Simulation summary

Crystal & Symmetry & System & Theory & Result \\
\hline
NbIr$_3$Zn$_2$ & P$\bar{3}$m1 & - & DFT (r2SCAN) & theoretical density 15.10 g cm⁻³; energy above the convex hull of competing phases 94 meV atom⁻¹; cohesive energy of the solid 5.54 eV per atom; DOS(E$_F$) 0.47 per eV per atom \\
ReC$_{12}$As$_3$N$_{12}$F$_{32}$ & P1 & - & DFT (r2SCAN) & average volume per atom 13.8 Å3/atom \\
Ti3AlN & Pm-3m & - & DFT (r2SCAN) & modulus of rigidity 28 GPa; E-modulus 81 GPa \\
LaCrTeO$_6$ & P$\bar{3}$1c & (10$\bar{1}$2)-oriented surface & DFT (r2SCAN) & ionisation energy 4.80 eV \\
RbTl$_3$V$_2$O$_7$ & P3m1 & - & hybrid DFT (HSE06) & computed direct gap E$_g$^dir 3.30 eV \\
Sr$_2$GaTaO$_6$ (strontium gallium tantalate) & I4/m & neutral point defect $\mathrm{V_{O}}$, O-rich & DFT (r2SCAN) & defect formation energy 6.04 eV \\
Sr$_3$CdB$_8$O$_{16}$ & P6$_3$ & - & a learned potential, on a structure that the potential relaxed and DFT didn't & volume of the MLFF-optimized structure without DFT optimization 9.40 Å3/atom; energy of formation ΔE$_f$ from a machine-learned interatomic potential at the geometry optimized with that potential rather than DFT -2.843 eV per atom; energy relative to competing phases from a machine-learning potential, on a geometry optimized with the potential but not with DFT 60 meV atom⁻¹ \\
KBa$_{23}$Co$_7$O$_{36}$(NO$_4$) & C2 & - & hybrid DFT (HSE06) & theoretical density 5.75 g cm⁻³; energy above the convex hull of competing phases 16 meV atom⁻¹ \\
La$_4$O$_4$SeS$_2$ & Amm2 & - & r2SCAN+rVV10, averaged at 300 K & avg. m$_h$* 1.28 m₀ \\
Sr$_2$Al$_8$C$_7$ & R$\bar{3}$m & - & hybrid DFT (HSE06) & computed direct gap E$_g$^dir 2.01 eV; computed E$_g$ (with SOC) 1.21 eV \\
rock-salt scandium monosulfide & Fm$\bar{3}$m & - & r2SCAN+rVV10 & bulk modulus K 110 GPa \\
ordered In$_{0.875}$Ga$_{0.125}$S & Pm & - & r2SCAN+rVV10 & theoretical density 5.01 g cm⁻³; energy above the convex hull of competing phases 16 meV atom⁻¹; cohesive energy of the solid 3.57 eV per atom \\
luzonite-type Ga$_{0.75}$Al$_{0.25}$As & - & (110)-oriented surface & DFT (r2SCAN) & specific surface energy 0.75 J m-2 \\
Sc$_6$UN$_8$ & Fm$\bar{3}$m & (211)-oriented surface & DFT (r2SCAN) & specific surface energy 1.94 J m-2 \\
CrW2O9 & P-1 & - & r2SCAN+rVV10 & bulk modulus K 44 GPa \\
ordered MgTe$_{0.2}$Se$_{0.6}$S$_{0.2}$ & P3m1 & - & DFT (r2SCAN) & average volume per atom 21.0 Å3/atom \\